DFT results

At the DFT-HSE06 level, Mg3Cu4Sn (I4/mmm) (on the lattice of Mg3Cu4Al) shows a density of electronic states g(E) within roughly 0.2 eV on either side of the Fermi level of 0.190 states/eV per atom.
At the r2SCAN+rVV10 level, C₂H₂N₂Se (Pnma, #62) shows a harmonic mean of the directional hole effective masses of 3.047 m_e.
According to SCAN, GaAlS₃ (Cmc2₁, #36) ((010)-plane biaxial strain: -2.25%) has a theoretical bandgap of 3.14 eV.
At the DFT-r2SCAN level, TaCoNiGa (F4̄3m, #216) (remark: doubtful: a missing or small moment may come from starting with too little spin, or none) shows a density of 11.90 g/cm^3, a mean nearest-neighbour distance of 2.556 angstrom, a unit-cell parameter a of 5.903 angstrom and an avg. NN distance at the Ga site (8 neighbors) of 2.556 angstrom.
According to DFT-r2SCAN, Cu₂HgGa₂S₅ (Cm, #8) has a harmonic mean of the directional hole effective masses of 0.349 m_e.
At the DFT-r2SCAN level, CuNbMo₁₄ (Cmmm, #65) (external pressure of 8 GPa) shows a unit-cell parameter a of 6.248 angstrom, a b lattice parameter of 8.827 angstrom, a c-axis length of 8.806 angstrom, a density of 10.26 g/cm^3, a mean nearest-neighbour distance of 2.679 angstrom and a d_min(Mo–first shell) of 2.668 angstrom.
At the DFT-r2SCAN level, CuAlF6 (P3) shows a density of 3.927 g/cm^3, a mean nearest-neighbour distance of 1.822 angstrom, a unit-cell parameter a of 4.837 angstrom and a c-axis length of 12.80 angstrom.
At the r2SCAN+D3(BJ) level, C₂₆H₁₆Se₂ (P2₁/c, #14) shows a formation energy from the elements of 0.00 eV atom⁻¹.